Calculated properties

* AlH3(N(CH3)3) adsorbed on Ir(111) precovered with 1.9 hfac per nm², 1.61 nm² cell, hfac: hexafluoroacetylacetonate: rev-vdW-DF2 (remark: a rough estimate, and no saddle) molecular penetration barrier of the covering layer, gas-phase reference 0.12 eV
* N₂O* on Ru(0001) bearing 3.1 pre-adsorbed N,N′-dimethylacetamidinate (Me-amd) ligands per nm², 1.59 nm² cell, Me-amd: N,N'-dimethylacetamidinate: r2SCAN+rVV10//rev-vdW-DF2 (remark: a rough estimate, and no saddle) molecular penetration barrier of the covering layer, gas-phase reference 0.32 eV